First-principles data

| Formula | Space group | experiment | Theory | Result |
|---|---|---|---|---|
| CsNiI3 | Pm-3m | CsNiI3 (P63/mmc): Curie-Weiss temperature = -250 K (Curie-Weiss fit above 190 K, magnetic susceptibility) | r2SCAN+rVV10 fit to orders | spin-wave bandwidth from exchange constants fitted to magnetic orderings 249 meV; θCW (fit to energies of magnetic configurations) -1264 K; magnon speed from a fit to the energies of magnetic configurations 118.4 km s⁻¹ |
| Rb2FeCl4 | I4/mmm | - | r2SCAN+U+rVV10 fit to orders | spin-wave bandwidth from exchange constants fitted to magnetic orderings 21 meV; θCW (fit to energies of magnetic configurations) -174 K; magnon speed from a fit to the energies of magnetic configurations 11.2 km s⁻¹ |
| NiCoF5 | C2 | - | r2SCAN+U fit to orders | spin-wave bandwidth from exchange constants fitted to magnetic orderings 55 meV; θCW (fit to energies of magnetic configurations) -248 K; magnon speed from a fit to the energies of magnetic configurations 14.2 km s⁻¹; molecular-field Néel point (fit to ordered spin states) 246 K |
| CoCsF₄ | P4/mbm | - | r2SCAN+U fit to orders | spin-wave bandwidth from exchange constants fitted to magnetic orderings 53 meV; θCW (fit to energies of magnetic configurations) -421 K; magnon speed from a fit to the energies of magnetic configurations 21.7 km s⁻¹; molecular-field Néel point (fit to ordered spin states) 407 K |
| cubic FeF₃ | Pm3̄m | FeF3 (R-3c): Curie-Weiss temperature = -610 K (crystalline) | r2SCAN+U fit to orders | spin-wave bandwidth from exchange constants fitted to magnetic orderings 68 meV; θCW (fit to energies of magnetic configurations) -718 K; magnon speed from a fit to the energies of magnetic configurations 22.6 km s⁻¹; molecular-field Néel point (fit to ordered spin states) 658 K |
| RbCrS₂O₈ | P3̄ | - | r2SCAN+U fit to orders | spin-wave bandwidth from exchange constants fitted to magnetic orderings 2 meV; θCW (fit to energies of magnetic configurations) 8 K |
| MnNiF₆ | R3̄ | Curie-Weiss temperature = 44 K (LiSbF6 type) | r2SCAN+U fit to orders | spin-wave bandwidth from exchange constants fitted to magnetic orderings 27 meV; θCW (fit to energies of magnetic configurations) 60 K; spin stiffness D (fit to magnetic orderings) 26 meV Å² |
| CrCsCl₃ | I4/mcm | - | r2SCAN+U+rVV10 fit to orders | spin-wave bandwidth from exchange constants fitted to magnetic orderings 79 meV; θCW (fit to energies of magnetic configurations) 294 K; spin stiffness D (fit to magnetic orderings) 121 meV Å² |
| MnNiRb₂Cl₆ | P4/mmm | - | r2SCAN+U+rVV10 fit to orders | spin-wave bandwidth from exchange constants fitted to magnetic orderings 107 meV; θCW (fit to energies of magnetic configurations) -265 K; magnon speed from a fit to the energies of magnetic configurations 13.3 km s⁻¹ |
| CrPdKF₆ | P4/nmm | - | r2SCAN+U fit to orders | spin-wave bandwidth from exchange constants fitted to magnetic orderings 67 meV; θCW (fit to energies of magnetic configurations) 131 K; spin stiffness D (fit to magnetic orderings) 74 meV Å² |
| FeMnCa₂O₅ | Pnma | - | r2SCAN+U+rVV10 fit to orders | spin-wave bandwidth from exchange constants fitted to magnetic orderings 78 meV; θCW (fit to energies of magnetic configurations) -574 K; magnon speed from a fit to the energies of magnetic configurations 25.7 km s⁻¹ |
| NaCrF4 | P21/c | - | r2SCAN+U fit to orders | spin-wave bandwidth from exchange constants fitted to magnetic orderings 2 meV; θCW (fit to energies of magnetic configurations) -11 K; magnon speed from a fit to the energies of magnetic configurations 0.9 km s⁻¹ |